DFT results

At the r²SCAN molecular dynamics level, the recoil ejection of Ge from the surface of clean Ge(100)-p(2×2) with buckled dimers (E_recoil = 6.674 eV, directed along the outward normal, on the topmost Ge (3 Ge–Ge bonds to the slab), A_cell = 1.28 nm², T = 0 K, single run) shows a strongest attractive force pulling the germanium atom back towards the surface of 3.11 eV/Å, an upward displacement of the Ge atom at maximum force of 1.02 Å, an ejection angle from the surface normal as the Ge clears the surface of 43 °, an in-plane Ek of the Ge recoil as it escapes the surface of 0.38 eV, a slab kinetic energy at the moment of Ge escape of 0.24 eV and a maximum atomic displacement in the slab as the Ge atom clears the surface of 1.11 Å.